First-principles data

When an O atom (in O2S; bonded to S, and to Si of the surface; accepting an H bond from O) of reacted SO2 (inserted into a surface Si-O bond) on non-crystalline SiO2 carrying 4.1 OH per nm² of surface (coverage 0.69 per nm²) is calculated with r2SCAN ΔSCF on r2SCAN+rVV10 geometries (remark: its lab check passed, but had no case like this; one small patch, and a learned potential made the glass; the surface is metastable, as it has a lower form; other products may be lower), the E_B(O 1s) (adsorbate-free surface E_vac = 0, calibrated to one experimental line) is 539.01 eV, the O 1s BE shift from the substrate signal is 0.81 eV, the O 1s CLS in the initial-state approximation, relative to the substrate peak is 1.16 eV and the final-state (screening) contribution to the O 1s binding energy shift from the substrate line is -0.35 eV.

We ran r2SCAN ΔSCF on r2SCAN+rVV10 geometries on a surface O atom (bonded to 5 Al; 2.2 Å below the adsorbate-free surface's top heavy atom; one of 2 alike) beside the adsorbed product of the step HfCl4 → HfCl3* + Cl* on bare α-Al2O3(0001) (coverage 0.73 per nm²) (remark: its lab check passed, but had no case like this; the product may have lower forms) and found that its E_B(O 1s) (adsorbate-free surface E_vac = 0, calibrated to one experimental line) is 535.89 eV, its O 1s BE shift from the substrate signal is 0.56 eV, its O 1s CLS in the initial-state approximation, relative to the substrate peak is 0.62 eV and its final-state (screening) contribution to the O 1s binding energy shift from the substrate line is -0.06 eV.

When the bare, unpassivated (001) surface of the monoclinic polymorph of WO3 is calculated with HSE06 ΔSCF on r2SCAN+rVV10 geometries (remark: its lab check passed, but had no case like this), the oxygen 1s ionisation energy (interior line, approx. 8 Å below the surface, relative to vacuum, calibrated against a single measured line) is 536.98 eV.

We ran PBEsol ΔSCF on r2SCAN+rVV10 geometries on a surface O atom (bonded to Ga, and to Si of the adsorbate; 0.4 Å below the adsorbate-free surface's top heavy atom; one of 2 alike) beside the adsorbed product of the step O-H* + O-SiHCl2* → (O)2SiHCl* + HCl (earlier: SiHCl3 binds at O-H and loses Cl as HCl) on non-crystalline InGaZnO4 carrying 6.9 OH per nm² of surface (coverage 0.86 per nm²) (remark: its lab check passed, but had no case like this; one small patch, and a learned potential made the glass; the surface is metastable, as it has a lower form; the product may have lower forms) and found that its E_B(O 1s) (adsorbate-free surface E_vac = 0, calibrated to one experimental line) is 536.00 eV and its O 1s BE shift from the substrate signal is 1.35 eV.

When a surface O atom (bonded to H and 3 Hf; 3.4 Å below the adsorbate-free surface's top heavy atom) beside reacted acetic acid (split into C2H3O2 (on Hf) and H (on O)) on amorphous HfO2 with 6.7 F atoms/nm² (coverage 0.84 per nm²) is calculated with r2SCAN ΔSCF on r2SCAN+rVV10 geometries (remark: its lab check passed, but had no case like this; one small patch, and a learned potential made the glass; the surface is metastable, as it has a lower form; other products may be lower), the E_B(O 1s) (adsorbate-free surface E_vac = 0, calibrated to one experimental line) is 537.93 eV, the O 1s BE shift from the substrate signal is 2.30 eV, the O 1s CLS in the initial-state approximation, relative to the substrate peak is 1.36 eV and the final-state (screening) contribution to the O 1s binding energy shift from the substrate line is 0.94 eV.

We ran PBEsol ΔSCF on r2SCAN+rVV10 geometries on an O atom (bonded to O, and to 2 Co of the surface) of intact adsorbed O2 on bare Co(0001) (coverage 1.19 per nm²) (remark: at best metastable, as a reacted form is lower) and found that its Fermi-referenced O 1s XPS binding energy calibrated to a single measured peak is 531.06 eV.

When an O atom (in ClMoO2; bonded to Mo) of the adsorbed product of the step O-H* + MoO2Cl2 → O-MoO2Cl* + HCl on hydroxyl-covered wurtzite-type ZnO(0001) bearing 5.6 bridge-bonded OH groups per square nanometer (coverage 0.92 per nm²) is calculated with HSE06 ΔSCF on r2SCAN+rVV10 geometries (remark: its lab check passed, but had no case like this; the slab has an unscreened polarization field; the slab's own field lowers the top's lines by roughly 0.2 eV against the substrate's; the product may have lower forms; less sure, as electrons probably drifted into a level that the hole pulls down), the E_B(O 1s) (adsorbate-free surface E_vac = 0, calibrated to one experimental line) is 534.15 eV and the O 1s BE shift from the substrate signal is 1.04 eV.

When an O atom (bonded to C and Ga) of gaseous isopropoxodimethylgallium (GaMe2(OiPr)) (isolated molecule) is calculated with HSE06 ΔSCF on r2SCAN+rVV10 geometries (remark: its lab check passed, but lacked some of these elements), the O 1s core-electron binding energy (CEBE) relative to vacuum after calibration to a single measured line is 536.39 eV and the O 1s CLS relative to O coordinated to 2 H in an isolated H2O molecule is -3.51 eV.

When a surface O atom (bonded to 3 Mo, and to Zr of the adsorbate; 0.1 Å above the adsorbate-free surface's top heavy atom; one of 2 alike) beside intact adsorbed Zr(NMe2)4 on O-covered Mo(110) (0.50 ML, threefold sites, 2×1) (coverage 0.89 per nm²) is calculated with PBEsol ΔSCF on r2SCAN+rVV10 geometries (remark: its lab check passed, but had no case like this; partly dissociated, with a bond stretched by over 18%), the Fermi-referenced O 1s XPS binding energy calibrated to a single measured peak is 530.95 eV.

When a surface O atom (bonded to 2 H and Ga; donating 2 H bonds to O; level with the surface's top heavy atom; one of 3 alike) of GaN(0001), with OH on three in four of the top Ga atoms and H2O on the rest is calculated with HSE06 ΔSCF on r2SCAN+rVV10 geometries (remark: its lab check passed, but had no case like this; the slab has an unscreened polarization field; the surface is metastable, as it has a lower form), the O 1s core-electron binding energy (CEBE) relative to vacuum after calibration to a single measured line is 538.30 eV.

When an O atom (bonded to 3 Al at 1.74 to 1.85 Å; 3.5 Å into the amorphous Al2O3 from the electrode's outer plane) in a stack of Al2O3 (amorphous) between the (0001) faces of two ruthenium electrodes is calculated with LAK ΔSCF on r2SCAN geometries (remark: atoms' shifts narrowly missed their lab check; one small model of the interface; the stack has a lower, rebuilt form; the oxide's binding energies are probably too high), the XPS binding energy of O 1s with respect to the Fermi level, calibrated to a single experimental line is 531.39 eV.

We ran LAK ΔSCF on r2SCAN geometries on an O atom (bonded to 1 Al at 1.81 Å and 2 Mo at 1.97 to 2.06 Å; 2.5 Å from the defect's centre; 1.3 Å outside the electrode's outer plane) at a Mo vacancy (0.3 Å outside the electrode's outer plane) in a stack of a-Al2O3 between two Mo(110) contacts (6.2 extra O/nm²) (remark: atoms' shifts narrowly missed their lab check; one small model of the interface; the stack has a lower, rebuilt form; the oxide's binding energies are probably too high) and found that its XPS binding energy of O 1s with respect to the Fermi level, calibrated to a single experimental line is 530.01 eV.

When a surface O atom (bonded to 4 Mg, and to Zr of the adsorbate; 0.6 Å above the adsorbate-free surface's top heavy atom) beside intact adsorbed ZrCp(NMe2)3 on pristine MgO(100) (coverage 0.71 per nm²) is calculated with PBEsol ΔSCF on r2SCAN+rVV10 geometries (remark: its lab check passed, but had no case like this; a bond of the surface opens), the E_B(O 1s) (adsorbate-free surface E_vac = 0, calibrated to one experimental line) is 534.08 eV and the O 1s BE shift from the substrate signal is 0.04 eV.

We ran LAK ΔSCF on r2SCAN geometries on an O atom (bonded to 1 W at 1.96 Å and 2 Zr at 2.07 to 2.14 Å; 1.9 Å into the orthorhombic Hf0.5Zr0.5O2 from the electrode's outer plane that the polarization points away from) in a stack of Hf0.5Zr0.5O2 (orthorhombic) between two W(001) contacts (remark: atoms' shifts narrowly missed their lab check; one small model of the interface; the oxide's binding energies are probably too high) and found that its XPS binding energy of O 1s with respect to the Fermi level, calibrated to a single experimental line is 530.60 eV.

We ran HSE06 ΔSCF on r2SCAN+rVV10 geometries on an O atom (bonded to Ru; accepting 2 H bonds from N) of intact adsorbed RuO4 on a-Si3N4 with 4.3 NH2 sites and 4.3 NH sites per nm² of surface (coverage 0.86 per nm²) (remark: its lab check passed, but had no case like this; one small patch, and a learned potential made the glass; the surface is metastable, as it has a lower form; a bond of the surface opens; less sure, as electrons probably drifted into a level that the hole pulls down) and found that its E_B(O 1s) (adsorbate-free surface E_vac = 0, calibrated to one experimental line) is 534.78 eV.

When an O atom (in OH; bonded to H, and to 3 Ta of the surface) of reacted H2O (split into OH (on Ta) and H (on Ta)) on bare Ta(110) (coverage 0.81 per nm²) is calculated with PBEsol ΔSCF on r2SCAN+rVV10 geometries (remark: other products may be lower), the Fermi-referenced O 1s XPS binding energy calibrated to a single measured peak is 532.84 eV.

We ran RPBE ΔSCF on r2SCAN+rVV10 geometries on an O atom (bonded to H, and to Ti of the surface) of intact adsorbed OH on (111) face of TiN with a full O adlayer, one-third H-capped, occupying the positions of the missing next N layer (coverage 1.08 per nm²) (remark: its lab check passed, but had no case like this; an idealized termination; at best metastable, as a reacted form is lower; a bond of the surface opens) and found that its Fermi-referenced O 1s XPS binding energy calibrated to a single measured peak is 532.24 eV.

When an O atom (bonded to 1 Ti at 1.80 Å and 2 Hf at 2.10 to 2.50 Å; 2.8 Å from the defect's centre; 1.9 Å into the amorphous HfO2 from the electrode's outer plane) at O on N's site (in the electrode's outer plane) in a stack of sandwich of non-crystalline HfO2 between TiN(001) slabs (oxygen content raised by 5.2 atoms per nm²) is calculated with PBEsol ΔSCF on r2SCAN geometries (remark: atoms' shifts narrowly missed their lab check; one small model of the interface; the stack has a lower, rebuilt form; the oxide's binding energies are probably too high), the XPS binding energy of O 1s with respect to the Fermi level, calibrated to a single experimental line is 529.88 eV.

When an O atom (bonded to C and Sn; one of 4 alike) of gaseous bis(acetylacetonato)tin (Sn(acac)2) (isolated molecule) is calculated with r2SCAN ΔSCF on r2SCAN+rVV10 geometries, the O 1s core-electron binding energy (CEBE) relative to vacuum after calibration to a single measured line is 536.69 eV, the O 1s CLS relative to O coordinated to 2 H in an isolated H2O molecule is -3.21 eV, the initial-state part of BE(O 1s) − BE(1s of O bonded to 2 H in H2O gas) is -0.46 eV and the final-state effect on the O 1s core-electron binding energy shift from O bonded to 2 H in gaseous H2O is -2.75 eV.

When a surface O atom (bonded to H and Si; 1.0 Å below the surface's top heavy atom; one of 3 alike) of amorphous Si2N2O with 1.7 NH2, 3.4 OH and 3.4 NH per nm² is calculated with PBEsol ΔSCF on r2SCAN+rVV10 geometries (remark: its lab check passed, but had no case like this; one small patch, and a learned potential made the glass; the surface is metastable, as it has a lower form), the O 1s core-electron binding energy (CEBE) relative to vacuum after calibration to a single measured line is 537.03 eV and the O 1s BE shift from the substrate signal is 0.68 eV.

We ran PBEsol ΔSCF on r2SCAN+rVV10 geometries on an O atom (bonded to C, and to Si of the surface) of intact adsorbed CF3COOH on bare CoSi2(111) slab whose topmost trilayer is Si–Co–Si (coverage 0.91 per nm²) (remark: its lab check passed, but had no case like this; at best metastable, as a reacted form is lower) and found that its Fermi-referenced O 1s XPS binding energy calibrated to a single measured peak is 531.97 eV.

When an O atom (bonded to C, and to Ru of the surface; one of 2 alike) of intact adsorbed CO2 on bare Ru(0001) (coverage 0.99 per nm²) is calculated with r2SCAN ΔSCF on r2SCAN+rVV10 geometries, the Fermi-referenced O 1s XPS binding energy calibrated to a single measured peak is 530.23 eV.

We ran r2SCAN ΔSCF on the mean line of the regular O atoms 3 to 5.5 Å from the metal in the monoclinic HfO2(010) in a stack of monoclinic HfO2(010) between W(110) electrodes with 5.6 more O per nm² (remark: one small model of the interface; the oxide's binding energies are probably too high) and found that its XPS binding energy of O 1s with respect to the Fermi level, calibrated to a single experimental line is 531.06 eV.

When an O atom (in CH3O2; bonded to H and C) of reacted HCOOH (turned into CH3O2 (with H from the slab, on Si)) on Si(100)-(2×1):H with H–Si–Si–H dimers (coverage 0.85 per nm²) is calculated with r2SCAN ΔSCF on r2SCAN+rVV10 geometries (remark: other products may be lower), the E_B(O 1s) (adsorbate-free surface E_vac = 0, calibrated to one experimental line) is 537.62 eV.

When the mean line of the regular O atoms inside the amorphous Hf0.5Zr0.5O2 in a stack of Hf0.5Zr0.5O2/SiO2 on a (001)-oriented silicon substrate is calculated with r2SCAN ΔSCF on HSE06 geometries (remark: one small model of the interface; includes this model's interface dipole), the E_VBM(Si) − E_CL(O 1s), calibrated to one experimental line is 530.77 eV.

We ran PBEsol ΔSCF on r2SCAN+rVV10 geometries on a surface O atom (bonded to 3 Sn; 2.0 Å below the surface's top heavy atom; one of 12 alike) of fluorinated rutile SnO2(110) surface (4.7 terminal F/nm², 4.7 bridging F/nm²) (remark: its lab check passed, but had no case like this) and found that its O 1s core-electron binding energy (CEBE) relative to vacuum after calibration to a single measured line is 538.60 eV and its O 1s BE shift from the substrate signal is 0.08 eV.

When an O atom (bonded to C) of gaseous propionic acid (EtCOOH) (isolated molecule) is calculated with RPBE ΔSCF on r2SCAN+rVV10 geometries, the O 1s core-electron binding energy (CEBE) relative to vacuum after calibration to a single measured line is 537.95 eV and the O 1s CLS relative to O coordinated to 2 H in an isolated H2O molecule is -1.95 eV.

We ran r2SCAN ΔSCF on an added O atom (bonded to 6 W at 1.95 to 2.63 Å; 3.3 Å into the electrode from the electrode's outer plane) at interstitial O (3.3 Å into the electrode from the electrode's outer plane) in a stack of a-Al2O3 between two W(110) contacts (6.2 extra O/nm²) (remark: atoms' shifts narrowly missed their lab check; one small model of the interface; the stack has a lower, rebuilt form) and found that its XPS binding energy of O 1s with respect to the Fermi level, calibrated to a single experimental line is 532.11 eV.